First-principles data

When a missing tellurium atom in scandium tellurate (Sc₂TeO₆) [#136] is calculated with r2SCAN with HSE06 band edges, the unpaired electrons (charge -4) is 0.00 and the unpaired electrons (charge -6) is 0.00.

When the tetragonal lanthanum dicarbide (110) surface (LaC₂ termination above LaC₂) is calculated with DFT-r2SCAN, the work function is 2.20 eV.

We ran r2SCAN on a learned potential's paths on vacancy-mediated lanthanum self-diffusion in hexagonal lanthanum oxide [#164] (ion charge: 3, path: the easiest that leads in all three directions) and found that its migration barrier in all three directions is 2.50 eV.

We ran r2SCAN with HSE06 band edges on a missing boron atom in Pb₂(BO₃)Br [#150] (remark: further charges may be stable) and found that its zero phonon line (electron capture at charge -2) is 2.05 eV, its relaxation energy (electron capture at charge -2) is 0.99 eV, its mean phonon energy (electron capture at charge -2) is 29 meV, its lower bound on the Huang Rhys factor (electron capture at charge -2) is 33.6, its classical barrier to nonradiative capture (electron capture at charge -2) is 0.28 eV and its emission peak if radiative (electron capture at charge -2) is 1.06 eV.